[G₀W₀@r2SCAN, before the exciton] Sn₃BaO₄ [#190]: calculated QP gap E_g (G₀W₀, no e–h interaction) = 3.05 eV
[G₀W₀@r2SCAN, before the exciton] perovskite zinc metagermanate [#62]: calculated QP gap E_g (G₀W₀, no e–h interaction) = 4.45 eV
[G₀W₀@r2SCAN, before the exciton] La2ZnO4 [Pnma]: calculated QP gap E_g (G₀W₀, no e–h interaction) = 4.79 eV
[G₀W₀@r2SCAN, before the exciton] L-Mg₂NF: calculated QP gap E_g (G₀W₀, no e–h interaction) = 4.69 eV